Calculated properties

We ran r2SCAN+rVV10 on a free-standing (001) slab of monoclinic (P21/c) ZrO₂ with 6 cation layers (p(2×1), clean surfaces, 1 Ti on Zr sites per 54 Å², dopants in the top cation layer) (remark: not checked against measurements) and found that its layer-resolved mean bond-vector change on doping, cation layer 1 from the dopant side is 0.12 Å, its layer-resolved mean bond-vector change on doping, cation layer 2 from the dopant side is 0.05 Å, its layer-resolved mean bond-vector change on doping, cation layer 3 from the dopant side is 0.02 Å, its layer-resolved mean bond-vector change on doping, cation layer 4 from the dopant side is 0.01 Å, its layer-resolved mean bond-vector change on doping, cation layer 5 from the dopant side is 0.00 Å and its layer-resolved mean bond-vector change on doping, cation layer 6 from the dopant side is 0.00 Å.